Calculated properties

1. baryte (barium sulphate), species: H2O: r²SCAN energy given off on taking up H2O 0.65 eV per molecule, mass that the first step takes up as H2O 0.00 %